Calculations on TiZn2Si (P4/mmm) (-1% biaxial strain in the (001) plane) with DFT-r2SCAN (remark: without LO-TO splitting) yield a top optical phonon of 354 cm-1.